Simulation summary

a-InGaZnO4 obtained at a quenching rate of 270 K ps⁻¹, Ga atom (bonded to 4 O; 3.38 Å from the defect) at an O vacancy holding one H (charge +1; as H on metal; the missing O was bonded to 2 In, 1 Ga and 1 Zn; nearest metals In at 2.0 Å, Zn at 2.2 Å, In at 2.8 Å, Ga at 3.3 Å and Ga at 3.5 Å) / HSE06 on r²SCAN geometries (remark: such values missed their lab check; a learned potential made the glass; includes a lasting rearrangement of the glass) / C_Q (e²qQ/h) of ⁷¹Ga 27.5 MHz